Calculated properties

* rutile-type TaO<sub>2</sub>: r2SCAN shear modulus 115 GPa, modulus of elasticity 302 GPa
* PbGa<sub>4</sub>O<sub>7</sub> (C2/c): r2SCAN shear modulus 32 GPa, modulus of elasticity 88 GPa